First-principles data

Q: What does MACE-MPA-0 (machine-learned potential) give for Zr2FeZn3 [P6_3/mmc]?
A: The shear modulus (Hill average) is 51.10 GPa, the Young's modulus (Hill average) is 133.4 GPa, the elastic constant C11 is 167.6 GPa, the elastic constant C12 is 93.85 GPa, the elastic constant C13 is 76.94 GPa and the elastic constant C33 is 197.0 GPa.

Q: What does PET-OMat-S (machine-learned potential) give for Ti2W5 [Fmmm]?
A: The shear modulus (Hill average) is 78.09 GPa, the Young's modulus (Hill average) is 209.9 GPa, the Poisson's ratio (Hill average) is 0.344, the longitudinal speed of sound in a polycrystal is 4.700 km/s, the transverse speed of sound in a polycrystal is 2.292 km/s and the elastic Debye temperature is 303.0 K.